- baddeleyite-type hafnia, C_O-H_i, O site in a shell of 3 Hf, mean radius 2.08 Å, charge states +3 and +2 with net moments of 0 μB and 1 μB respectively, the +2 state being metastable: r²SCAN (remark: it has rearranged away from the named sites; one charge is never the lowest (negative U)) configuration-coordinate difference ΔQ between the q = +3 and q = +2 equilibrium geometries 3.30 amu^½ Å, maximum atomic displacement between charge states +3 and +2 0.27 Å
- 4H-SiC (P63mc), interstitial Ni, net spin 1 μB at charge +1 and 0 μB at charge 0: DD-r²SCAN configuration-coordinate difference ΔQ between the q = +1 and q = 0 equilibrium geometries 1.30 amu^½ Å, maximum atomic displacement between charge states +1 and 0 0.13 Å
- beta-silicon nitride (#176), Si_N-V_N, N sites: CN = 3 to Si, d_avg = 1.74 Å, and CN = 3 to Si, d_avg = 1.74 Å, M = 0 μB (q = -2), 1 μB (q = -3): r²SCAN configuration-coordinate difference ΔQ between the q = -2 and q = -3 equilibrium geometries 1.54 amu^½ Å, maximum atomic displacement between charge states -2 and -3 0.13 Å